Task: estimate the LAK on r²SCAN geometries result for GaAlAs2:Zn (P-4m2, [Zn] = 3.4×10²⁰ cm⁻³, 3.12% of Al sites) (non-SOC calculation, ordered alloy host at its undoped r2SCAN lattice constants, periodic neutral impurity array) (remark: not checked against measurements).
Answer: height of the valence-band maximum (VBM) above the Fermi energy 0.116 eV and E_C − E_F 1.876 eV

Q: What does r²SCAN (VASP) give for interstitial Li at the coherent twin boundary on (111) in GaAs [F-43m] (a rotation twin, charge +1, relative to its lowest site in the bulk on the polar fault's lower-energy side) (remark: not checked against measurements; uncertain by about 0.005 eV from the potential step across the fault)?
A: The segregation energy at a site with 3 arsenic and 3 gallium neighbours, 0.0 Å from the fault centre is -0.014 eV, the relative energy of the site coordinated by 1 As and 1 Ga atoms, 0.1 Å from the fault centre towards the cation-terminated face is 0.485 eV, the site energy at 1.7 Å from the fault center toward the anion face, next to 3 As and 3 Ga is 0.516 eV, the relative energy of the site coordinated by 4 Ga and 6 As atoms, 2.9 Å from the fault centre towards the cation-terminated face is 0.121 eV, the E_site (2.9 Å from the fault midplane toward the anion face, neighbors: 4 As) is -0.014 eV and the site energy at 3.7 Å from the fault center toward the anion face, next to 4 Ga and 6 As is 0.129 eV.